{"formula": "self-trapped holes (a peroxide at charge +2) in amorphous In-Ga oxide (In:Ga = 1:5)", "xc": "DD-PBE0", "remark": "a learned potential made the glass; not checked against measurements, and a related check on crystals missed", "standard deviation over sites at the top of the valence band of the transition level (+2/0) [eV]": 0.16, "standard deviation over sites at the top of the valence band of the transition level above valence band (+2/0) [eV]": 0.12}
{"formula": "reaction MoH2Cp2* + H* → MoH2(Cp)* + CpH* on Mo(321) precovered with 10.8 H per nm²", "case": "periodic surface cell of 1.67 square nanometres", "xc": "rev-vdW-DF2", "remark": "this method missed its lab check on clean surfaces' barriers; an adsorbate's ring lies on the surface, and has nearly left its metal; a lower path, on which other bonds change too, may exist; only an estimate, as no saddle converged", "activation barrier from the separately adsorbed reactants [eV]": 2.06}
{"formula": "HfO2", "sg": "Pca21", "case": "Ti on Hf's site next to interstitial H, in its lowest form at each charge", "xc": "HSE", "remark": "the supercell may bias an open shell's anisotropy; not checked against measurements", "change in formation energy at a hydrostatic volume change of -1.5% (charge 0) [meV]": -8, "change in formation energy at a hydrostatic volume change of +1.5% (charge 0) [meV]": -1, "change in formation energy at -2% biaxial strain in the (001) plane (charge 0) [meV]": -74, "change in formation energy at +2% biaxial strain in the (001) plane (charge 0) [meV]": 6, "change in formation energy at -1% strain under uniaxial stress along [100] (charge 0) [meV]": -9, "change in formation energy at +1% strain under uniaxial stress along [100] (charge 0) [meV]": 5}
{"formula": "interstitial F in a-HfO2/a-SiO2 with 1.7 per nm² of excess O, between TiN(001) electrodes", "case": "11.1 Å from the electrode's outer plane at interface 1 (with the amorphous HfO2) and 1.1 Å from the boundary between the oxides, in the amorphous HfO2, 8.6×10¹³ per cm²", "xc": "LAK", "remark": "one site in one model; includes a wider rearrangement of the stack; only one void was searched; not checked against measurements", "formation energy at the electrode's Fermi level (against F2 molecules) [eV]": -4.44}
{"formula": "V_O–H pair near the amorphous HfO2/1L MoS2 heterointerface", "case": "at a depth of 1.1 Å in amorphous HfO2 from interface 1", "xc": "HISS", "remark": "one site in one model; the defect moves or rebonds away from this site; a lower structure may be missing; the passivant doesn't stay bonded at the defect; includes a wider rearrangement of the stack; not checked against measurements", "binding energy (positive if bound) relative to a free H atom (charge +2 before and after) [eV]": -1.88, "binding energy (positive if bound) relative to a free H atom (Fermi level at the VBM of monolayer MoS2) [eV]": 4.72, "binding energy (positive if bound) relative to a free H atom (Fermi level at mid-gap of monolayer MoS2) [eV]": 3.64, "binding energy (positive if bound) relative to a free H atom (Fermi level at the CBM of monolayer MoS2) [eV]": 2.57}
{"formula": "pristine (10-10) face of AlN", "case": "ordered monolayer of the thiol C11H25NS (R-SH → RS* + H*, R = 11-aminoundecyl, H* on a surface anion), molecules packed at 2.59 per nm², 2 to a cell", "xc": "BEEF-vdW on rev-vdW-DF2 geometries", "remark": "this kind of calculation missed its lab check; such changes were mostly too negative", "change in work function on coating (the step in the vacuum level, with no band bending) [eV]": -1.34}
{"formula": "lanthanum disilicide", "sg": "I4_1/amd", "case": "randomly distributed Si_La substitutional defects, concentration 19% on the lanthanum sublattice, 6.2 per 100 sites overall, frozen ions, orientationally averaged", "xc": "PBEsol + Kubo-Greenwood", "remark": "many defects may have changed form on relaxing; not fully relaxed", "residual resistivity [μΩ cm]": 63.3, "residual resistivity per defect concentration [μΩ cm per % of sites]": 10}
{"formula": "amorphous Ga2O3", "case": "O atom (bonded to 3 Ga at 1.86 to 1.90 Å) (the 4th highest in coupling of 4 such), defect-free, quenched sample 7", "xc": "HSE06 on r2SCAN geometries", "remark": "such values missed their lab check; a learned potential made the glass", "quadrupole coupling C_Q of ¹⁷O [MHz]": 5.52}
{"formula": "hydroxylated cubic bixbyite In2O3(111) (3.4 bridging OH/nm²)", "case": "Cl atom (bonded to In of the surface; accepting an H bond from O) of reacted HCl (split into Cl (on In) and H (on O)), 0.56 nm⁻² coverage", "xc": "r2SCAN ΔSCF on r2SCAN+rVV10 geometries", "remark": "its lab check passed, but had no case like this; other products may be lower", "core-level Cl 2p3/2 binding energy (from the vacuum level of the adsorbate-free surface, calibrated to one measured line) [eV]": 202.86}
{"formula": "cubic scandium oxide", "case": "Al_Sc–Zr_Sc, charge -1, on the Sc site with 6 O at 2.12 Å and the Sc site with 6 O at 2.08 to 2.16 Å, atom: Zr with 6 O at 2.06 to 2.35 Å, part of the defect", "xc": "HSE06 ΔSCF on r2SCAN geometries", "remark": "such values missed their lab check, which had only other elements", "core-level Zr 3d binding-energy shift (relative to Zr on Sc's site at charge +1) [eV]": -2.28}
{"formula": "wurtzite ZnO", "sg": "P63mc", "case": "Ag on Zn's site next to Na on Zn's site, charge -1, spin 1/2, about Cs symmetry, nucleus: O with 3 Zn at 1.94 to 1.95 Å and 1 Ag at 2.26 Å, 2.26 Å from the atom with the most spin, mean of 2 alike", "xc": "HSE", "remark": "sensitive to the k-mesh; the sign means little, as η is near 1", "quadrupole coupling eQVzz/h of ¹⁷O [MHz]": -0.98, "field-gradient asymmetry η": 0.93}
{"formula": "AlH(CH3) adsorbed on the mixed aluminum/rhodium-terminated (110) face of RhAl already covered with 5.9 chlorine atoms per square nanometer", "case": "periodic surface cell of 1.01 square nanometres", "xc": "rev-vdW-DF2", "net Bader charge on the adsorbate [e]": 1.09, "work function change on adsorption [eV]": -0.24, "highest harmonic wavenumber of the adsorbate [cm-1]": 3024}